Calculated properties

Task: estimate the ωB97M-V//ωB97X-D3(BJ) result for gaseous MnCp(CO)(PF3) (name: carbonyl(cyclopentadienyl)(trifluorophosphine)manganese) (remark: a ground state's spin is unsure).
Answer: triplet-to-singlet electronic energy change 0.19 eV

Task: estimate the one-shot HSE06 on r2SCAN+rVV10 orbitals and geometries result for an unsupported (100) nanosheet comprising 4 cationic layers of orthorhombic Pca21-Hf0.5Zr0.5O2 (polar axis c, Hf and Zr in alternate planes, with 2 × (O replaced by 2 F) on each face per 26 Å² cell) (remark: not checked against measurements; the bare film is only metastable).
Answer: ΔE per O → 2 F exchange vs. the bare slab (HF in, H2O out, negative if favorable) -1.988 eV and IE shift vs. bare film (from bulk Ev, avg. of both faces) 1.62 eV

Q: What does r2SCAN on r2SCAN+rVV10 geometries give for an O atom (bonded to C and Si, and to 2 W of the surface) of intact adsorbed Si(OEt)4 on adsorbate-free W (110) facet (coverage 0.88 per nm²) (remark: partly dissociated, with a bond stretched by over 18%; at best metastable, as a reacted form is lower)?
A: The atoms-in-molecules (AIM) charge on O in the ground state is -1.28 e, the final-state Bader charge of O, including the core-hole charge is -0.81 e and the ΔN_Bader of the adsorbate (core-hole state minus ground state, overestimates charge transfer) is 0.60.

Task: estimate the PBEsol on HSE06 geometries result for a gold dopant on a titanium site in antiferrodistortive STO (charge 0, spin 1/2, about C1 symmetry, nucleus: Ti with 6 O at 1.83 to 2.02 Å, 3.95 Å from the atom with the most spin) (remark: this charge is never the stable one; some of the distortion may be the host's own).
Answer: spin density integrated over the atom's Voronoi cell 0.035 electrons

Q: What does PBEsol on rescaled r2SCAN geometries give for an additional F atom in a-Ta50C25N25 (in one cell, at the most stable site, with nearby atoms Ta 2.08, Ta 2.14, Ta 2.50, Ta 2.65 Å away, without zero-point energy) (remark: not checked against measurements; a learned potential made the glass)?
A: The E_sol (most stable site, per atom, vs. F2 gas) is -3.20 eV.

Task: estimate the rev-vdW-DF2 result for the elementary step CH3C(C)C(CH)CH3* → CH3C(C)C(C)CH3* + H* at the Al/Ru-terminated (110) surface of RuAl (remark: not checked against measurements).
Answer: reaction energy with each species adsorbed separately -0.33 eV

Task: estimate the ωB97M-V on a saddle from the learned potential OrbMol-v2 result for the gas-phase ligand exchange Ir(hfac)(CO)2 + Si2H6 → IrH(CO)2 + CF3C(O)CHC(CF3)OSiH2SiH3 (hfac: hexafluoroacetylacetonate) (remark: not checked against measurements; DFT didn't confirm this saddle).
Answer: electronic energy of the transition structure in step 2 of the 2-step singlet mechanism referenced to the isolated reactants 97.2 kJ mol⁻¹

Q: What does HSE06 on r2SCAN geometries give for a Ga atom (with a share of the trapped electrons; neighbours O at 1.95, 1.97 and 2.00 Å; H at 1.77 Å; nearest metal Ga at 2.52 Å; 1.34 Å from the defect) at an O vacancy holding one H (charge -1; as H on metal; the missing O was bonded to 1 In and 2 Ga; nearest metals Ga at 1.3 Å, Ga at 2.0 Å, In at 2.2 Å, Ga at 3.5 Å and Ga at 3.6 Å) in amorphous InGaO_x (In/Ga = 1/5) (remark: such values missed their lab check; a learned potential made the glass; metals trap two of the electrons, and in HSE06 such forms are almost never as stable as charge +1)?
A: The quadrupole interaction constant C_Q of the ⁷¹Ga nucleus is 18.1 MHz and the quadrupole asymmetry parameter η is 0.81.

Task: estimate the PBEsol ΔSCF on r2SCAN+rVV10 geometries result for an N atom (bonded to 2 H and C, and to In of the surface; donating an H bond to O) of intact adsorbed aniline on bare bixbyite In2O3(111) (coverage 0.56 per nm²).
Answer: N 1s BE (vs. E_vac of the adsorbate-free surface, one-point calibration to experiment) 405.39 eV

Task: estimate the ωB97X-D3(BJ) result for the precursor complex in the gas-phase ligand metathesis of ZrH3Cl with AlH3 giving ZrH4 and AlH2Cl (singlet).
Answer: Al-Cl internuclear distance for the bond formed in going from reactants to products 4.40 Å and Mayer bond order of the Al–Cl bond formed in the reaction 0.00

Task: estimate the DD-RSH-CAM result for a rhodium dopant on a boron site in cubic boron phosphide.
Answer: lowest thermodynamically stable charge state -1 e

Q: What does harmonic transition-state theory on RPBE//rev-vdW-DF2 give for the reaction HfH(cyclo[CCHCHCHCH])(Cp)* → HfH(cyclo[CCHCHCHCH])* + (Cp)* on Hf/N-terminated HfN(100)?
A: The log10(kf/s⁻¹) at 200 °C is 2.9, the log10(kf/s⁻¹) at 300 °C is 4.7, the log10(kf/s⁻¹) at 400 °C is 6.0 and the log₁₀(k_−1/s⁻¹), reverse step, per site with θ = 1 for each reacting adsorbate, T = 300 °C is 7.8.

Task: estimate the r2SCAN ΔSCF result for Ca on Al's site next to F on O's site in alpha-Al2O3 [R-3c] (charge 0, atom: F with 3 Al at 1.83 to 2.17 Å, 1 Ca at 2.09 Å and 1 O at 2.34 Å, part of the defect) (remark: such values missed their lab check, which had only other elements).
Answer: F 1s BE shift referenced to the fluorine-on-oxygen defect with charge +1 -0.36 eV, initial-state contribution to the F 1s core-level shift relative to substitutional F on the O site in charge state +1 -0.58 eV and final-state screening term in ΔEB(F 1s) relative to F_O(q = +1) 0.22 eV

Q: What does PW6B95-D3(BJ)//ωB97X-D3(BJ) give for the gas-phase protolysis RhCl3 + CH3C(O)OH → Rh(CH3C(O)O)Cl2 + HCl (remark: the same calculation in ωB97M-V missed its lab check on activation energies; a ground state's spin is unsure)?
A: The ΔH‡(298 K) relative to separated reactants on the triplet surface is -23.0 kJ mol⁻¹.

Task: estimate the r2SCAN on HSE06 geometries result for a boron–chlorine defect pair (B_C–Cl_C) in 4H-silicon carbide (4H polytype, charge +1, spin 1/2, on the hexagonal site of C and the quasi-cubic site of C, about Cs symmetry, nucleus: C with 4 Si at 1.88 to 1.89 Å, 4.36 Å from the atom with the most spin, mean of 2 alike) (remark: in a test radical the isotropic part was over 25% off the all-electron value).
Answer: carbon-13 contact hyperfine coupling 23.6 MHz and b(¹³C) (where A∥ = a + 2b) 1.34 MHz

Q: What does PBEsol ΔSCF on HSE06 geometries give for an Al atom (bonded to 4 O at 1.73 to 1.80 Å; 3.4 Å from the defect's centre; 2.3 Å into the amorphous Al2O3 from the interface) at an O vacancy (charge +2; 1.2 Å into the amorphous Al2O3 from the interface) in a stack of amorphous InGa3Zn2O8 capped with amorphous Al2O3 (remark: atoms' shifts narrowly missed their lab check; one small model of the interface; includes a wider rearrangement of the stack; atoms move off their sites; the frozen core made Al's shifts 12% off in test molecules)?
A: The Al 2p core-level shift relative to the same atom in the defect-free structure is 0.89 eV, the initial-state component of the Al 2p CLS vs. the same atom in the defect-free cell is 0.90 eV and the final-state contribution to the Al 2p core-level shift relative to the same atom without the defect is -0.01 eV.

Q: What does rev-vdW-DF2 give for an ordered monolayer of the alcohol C12H26O (R-OH → RO* + H*, R = dodecyl, H* on a surface anion) on clean rutile SnO2 (110) surface (4.66 molecules per nm², 2 per cell) (remark: this kind of calculation missed its lab check; sensitive to the slab's thickness; such changes were mostly too negative; protons moved, so the layer isn't quite the equation's product)?
A: The coating-induced work function change Δφ from the vacuum level shift under flat-band conditions is -2.13 eV.

Task: estimate the rev-vdW-DF2 result for the surface reaction ZrF4* + AlCl2* → AlCl2F* + ZrF3* on an Al-terminated (110) slab of D0_23 ZrAl3.
Answer: d(Zr–F) at the transition state for the bond being cleaved 2.63 Å, TS F···Al distance (bond formation) 2.08 Å, magnitude of the imaginary frequency at the transition state in the rigid-slab approximation 111 cm⁻¹, net adsorbate charge at the transition state from Bader analysis -1.88 e and E_ZPE(TS) − E_ZPE(IS) -0.02 eV

Q: What does PBEsol on HSE06 geometries give for a nitrogen–phosphorus defect pair (N_O–P_Si) in hafnon (hafnium orthosilicate) (charge -1, spin 1/2, about C1 symmetry, nucleus: O with 1 Si at 1.61 Å and 2 Hf at 2.18 to 2.19 Å, 2.19 Å from the atom with the most spin, the lower in isotropic coupling's size of 2 such) (remark: this charge is never the stable one; not a gapped ground state in this method)?
A: The ¹⁷O hyperfine coupling (Axx + Ayy + Azz)/3 is 5.67 MHz, the ¹⁷O dipolar hyperfine coupling T (A∥ = a_iso + 2T) is -0.79 MHz and the spin density integrated over the atom's Voronoi cell is 0.029 electrons.

Task: estimate the RPBE at r2SCAN's lattice result for a hafnium–oxygen defect pair (Hf_Al–O_N) in wurtzite aluminum nitride [P6_3mc] (charge -1, Cs symmetry, atom: the defect's O, with 3 Al and 1 Hf as neighbours).
Answer: largest wavenumber from the one-atom partial Hessian (rest of the lattice frozen) 692 cm⁻¹

Task: estimate the r2SCAN on HSE06 geometries result for a carbon–silicon defect pair (C_O–Si_Hf) in ferroelectric orthorhombic hafnia (charge +1, spin 1/2, on the O site with 4 Hf at a mean 2.18 Å, about C1 symmetry, nucleus: O with 3 Hf at 2.02 to 2.14 Å, 3.14 Å from the atom with the most spin) (remark: the electron may be partly the host's own).
Answer: electric quadrupole interaction constant eQV_zz/h of O-17 1.11 MHz and spin density integrated over the atom's Voronoi cell 0.025 electrons

Task: estimate the DFT (PBEsol) result for Bi_4 on Mo(110)-(2×1)-O (0.5 ML, threefold hollow sites) (unreacted with the surface) (remark: the same calculation in r2SCAN+rVV10 missed its lab check; a larger cell may hold a lower, longer shape; the flat form isn't level).
Answer: energy change on going from the flat-lying to the heaped or upright form 0.90 eV

Task: estimate the r2SCAN meta-GGA result for an In atom (bonded to 5 O at 2.06 to 2.46 Å) in amorphous In-Ga oxide (In:Ga = 1:2) (defect-free, quenched sample 5) (remark: such values missed their lab check, which had only other elements; a learned potential made the glass).
Answer: ¹¹⁵In quadrupolar coupling constant C_Q -89 MHz and quadrupole asymmetry parameter η 0.51

Task: estimate the HSE06 hybrid DFT result for substitutional palladium in cubic carbon [Fd-3m] (charge +1, spin 1/2, about C3v symmetry, nucleus: C with 4 C at 1.54 to 1.57 Å, 2.55 Å from the atom with the most spin, mean of 6 alike).
Answer: ¹³C hyperfine A-tensor eigenvalue closest to zero 4.71 MHz, principal ¹³C hyperfine coupling constant of intermediate magnitude 5.20 MHz, ¹³C hyperfine principal value Azz (largest in magnitude) 8.92 MHz and core-polarization contribution to the ¹³C isotropic hyperfine coupling constant -1.19 MHz

Task: estimate the r2SCAN+rVV10 result for a polar Pca2_1 Hf0.5Zr0.5O2(001) slab between the (110) faces of two tungsten electrodes shorted together (8 cation planes thick, ordered alloy, bcc W strained to fit the film, abrupt single-domain model, polarization counted from cubic fluorite, with Sc in place of all the outermost cations and 1/2 O removed for each outermost cation at its top interface, polarized toward the top interface, planes counted from the interface that the polarization points away from) (remark: not checked against measurements; the film became distorted at an interface).
Answer: polar cation–anion off-centring along the film normal in cation layer 2 0.24 Å, polar cation–anion off-centring along the film normal in cation layer 3 0.26 Å, polar cation–anion off-centring along the film normal in cation layer 4 0.26 Å, polar cation–anion off-centring along the film normal in cation layer 5 0.26 Å, polar cation–anion off-centring along the film normal in cation layer 6 0.25 Å and polar cation–anion off-centring along the film normal in cation layer 7 0.25 Å

Task: estimate the HSE06 hybrid DFT result for an yttrium dopant on a barium site in tetragonal BTO [P4mm] (remark: the perfect host is probably unstable at 0 K; the host's gap is unsure; this method missed its lab check).
Answer: charge-state transition level (0/1+) under the CBM 0.00 eV

Q: What does HSE06 on r2SCAN geometries give for Ir interstitial in a-Zr2Al2O7 (charge +1, Fermi level at mid-gap, mean over cells' lowest sites) (remark: not checked against measurements; a learned potential made the glass)?
A: The solution energy referenced to the isolated Ir atom is -3.93 eV.

Task: estimate the r2SCAN molecular dynamics result for one impact of a neutral 25 eV Kr atom on initially adsorbate-free p(2×2) asymmetric-dimer Si(100) slab with F added at an areal density of 13.5 nm⁻² (incident along the normal, on a line that passes 0.72 Å from F 1.0 Å above the top and 1.81 Å from Si 0.2 Å below the top, slab at 0 K, depths below the host's highest atom, negative above it) (remark: one trajectory, not a mean).
Answer: projectile–nearest-atom separation at 55.9 fs 2.28 Å, projectile–nearest-atom separation at 76.8 fs 2.35 Å, projectile–nearest-atom separation at 235.9 fs 2.55 Å, projectile–nearest-atom separation at 337 fs 2.89 Å, projectile–nearest-atom separation at 421 fs 2.99 Å and projectile–nearest-atom separation at 541 fs 3.68 Å

Task: estimate the HISS result for Ti on Zr's site in monoclinic ZrO2 [P21/c] (net spin 1 μB at charge -1 and 2 μB at charge -2) (remark: such values missed their lab check).
Answer: ΔE_rel at q = -1, initial geometry q = -2 1.03 eV, dimensionless Huang–Rhys coupling constant S for the defect relaxing in charge state -1 from its charge -2 geometry 16, effective mode energy in charge state -1, one-dimensional -1/-2 configuration coordinate 60 meV, ΔE_rel at q = -2, initial geometry q = -1 0.94 eV, dimensionless Huang–Rhys coupling constant S for the defect relaxing in charge state -2 from its charge -1 geometry 15 and effective mode energy in charge state -2, one-dimensional -1/-2 configuration coordinate 55 meV

Task: estimate the harmonic transition-state theory on RPBE//rev-vdW-DF2 result for the reaction Ir(cod)(Cp)* → Ir(Cp)* + cod* on Ir(211) precovered with 7.7 NH per nm² (1.82 nm² cell, cod: 1,5-cyclooctadiene) (remark: DFT didn't follow the whole path; may be too fast, as any rise to the separated fragments isn't counted).
Answer: log10 of the reactive sticking probability at 300 °C, assuming no blocking by the layer -28.8

Q: What does r2SCAN + Landauer transport give for the hcp Ru(0001) / L12 Zr3Al(111) junction (listed from the bottom up, matched at 16:3 surface cells, strained by up to 0.4%, each crystal's close-packed rows turned from the last one's by 30°) (remark: this method missed its lab check on sharp joins of pure metals; an idealized interface)?
A: The RA is 1.72 fΩ m², the mean electron reflection probability for incidence from the lower Ru is 80.4 %, the mean interface reflection probability for electrons from the upper Zr3Al is 33.3 % and the Landauer conductance per unit area is 0.3311 ×10¹⁵ S/m².

Q: What does HSE06-D3(BJ)//r2SCAN+rVV10 give for the reaction Ni(Me2amd)2* → Ni(Me2amd)2(g) (Me2amd = N,N'-dimethylacetamidinate) at the added Ni atom (originally bonded to 4 Cl) on NiCl2(10-14) surface with one added formula unit of NiCl2 (1.44 nm² cell) (remark: not checked against measurements; another spin state is close in energy)?
A: The energy change on desorption of the etch product is 2.45 eV.